formula & space group & system & functional & formation energy E_f [eV] \\
\hline
Pt5TlP & P4/mmm & neutral Tl-on-P antisite, 28-atom cell, from the pure elements & PBEsol & 3.6 \\